Formula & Space group & Case & Functional & Remark & a$_{iso}$(²⁷Al) [MHz] & b(²⁷Al) = (A$_∥$ − A$_{iso}$)/2 [MHz] \\
\hline
wurtzite AlN & P6$_3$mc & interstitial nitrogen ($\mathrm{N_{i}}$), charge +2, spin 1/2, about C1 symmetry, nucleus: Al with 4 N at 1.82 to 1.93 Å, 1.93 Å from the atom with the most spin & PBEsol on HSE06 geometries & the isotropic part lacks core polarization & 12.3 & 3.36 \\